Simulation summary

[hybrid DFT (HSE06)] tetragonal AlNaSe2 (110) surface [I-42d], 9.4 Å thick film: surface energy = 0.43 J/m2
[MACE-MPA-0 (machine-learned potential)] tetragonal Cu3Pt (100) surface [I4/mmm], 5.6 Å thick film: surface energy = 1.50 J/m2
[DFT-LDA] Cu3Si [P63/mmc], (0001) surface, 4.1 Å film (remark: doubtful: it includes the strain energy of another functional's geometry): surface energy = 1.49 J/m2
[hybrid DFT (HSE06)] Nb2Co2In [P4/mbm], (100) surface, 3.5 Å film (remark: doubtful: it includes the strain energy of another functional's geometry): surface energy = 1.47 J/m2
[MS-B86bl] Au2GaSn2 [Cmc21], (110) surface, 8.1 Å film (remark: doubtful: it includes the strain energy of another functional's geometry): surface energy = 0.55 J/m2
[PET-MAD-S 1.6 (machine-learned potential)] cubic vanadium (V) [Fd-3m], (111) slab, 9.9 Å thick film: surface energy = 3.22 J/m2 [experiment: V (bcc, Im-3m): mean surface energy = 2.5 J/m²]
[PET-OMat-S (machine-learned potential)] Mg2CuAl [P63/mmc], (11-20) surface, 10.9 Å film: surface energy = 0.88 J/m2
[MACE-MPA-0 (machine-learned potential)] trigonal In2ScN3 (10-10) surface [P-3m1], 5.6 Å thick film: surface energy = 1.70 J/m2
[r²SCAN+rVV10] rhombohedral Al4NiPtRu2 (11-20) surface [R-3m], 4.2 Å thick film: surface energy = 2.40 J/m2
[SevenNet-0 (machine-learned potential)] orthorhombic HfGeSi2O8 (010) surface [Cmm2], 9.5 Å thick film: surface energy = 0.93 J/m2
[DFT (r2SCAN)] cubic ZnNiCoTi (110) surface [F-43m], 8.1 Å thick film: surface energy = 2.08 J/m2
[DFT (PBEsol)] rhombohedral Ga2Zn2Ca2Sr (11-20) surface [R-3m], 6.7 Å thick film: surface energy = 0.91 J/m2
[hybrid DFT (HSE06)] tetragonal CaSr8 (110) surface [I4/mmm], 17.6 Å thick film (remark: doubtful: it includes the strain energy of another functional's geometry): surface energy = 0.35 J/m2
[HISS+SOC] RbKBi2O4 [C2], (100) surface, 16.3 Å film (remark: doubtful: it includes the strain energy of another functional's geometry): surface energy = 0.40 J/m2
[hybrid DFT (HSE06)] tetragonal Cu4Ni5 (001) surface [I4/mmm], 7.0 Å thick film (remark: doubtful: it includes the strain energy of another functional's geometry): surface energy = 0.99 J/m2
[r²SCAN+SOC] tetragonal Ga2CuPtCa (100) surface [I-4m2], 6.2 Å thick film (remark: doubtful: it includes the strain energy of another functional's geometry): surface energy = 1.07 J/m2
[DFT (r2SCAN)] trigonal Ru6MoW (10-10) surface [P-3m1], 9.4 Å thick film: surface energy = 3.01 J/m2
[DFT (PBEsol)] tetragonal Pt4Mo (100) surface [I4/m], 15.5 Å thick film: surface energy = 2.84 J/m2
[DFT (r2SCAN)] Zr2RhAu6 [C2/m], (001) surface, 12.5 Å film: surface energy = 1.56 J/m2
[DFT (PBEsol)] Sc4Au2AgGa [R-3m], (11-20) surface, 4.7 Å film: surface energy = 1.27 J/m2
[PET-OMat-S (machine-learned potential)] orthorhombic SnCu2MgSe4 (110) surface [Pmn2_1], 10.6 Å thick film: surface energy = 0.22 J/m2
[SevenNet-l3i5 (machine-learned potential)] Y2NiZn [Fm-3m], (110) surface, 9.7 Å film: surface energy = 0.63 J/m2
[DFT (PBEsol)] tetragonal CdCsAs (100) surface [P4/nmm], 9.2 Å thick film: surface energy = 0.38 J/m2
[DFT (r2SCAN)] hexagonal RuNbGe (11-20) surface [P-6m2], 6.4 Å thick film: surface energy = 2.33 J/m2